- pyrite-type SiN2, ε_biax = +1.2% in the (001) plane: DD-PBE0 theoretical smallest direct gap 7.391 eV
- Mg3CdGeO6 [R3m, No. 160]: r²SCAN density 4.337 g/cm³, mean distance to the nearest neighbour 1.911 Å, lattice constant a 3.341 Å, lattice constant c 42.05 Å, mean distance from the Ge site to its 5 nearest neighbours 1.907 Å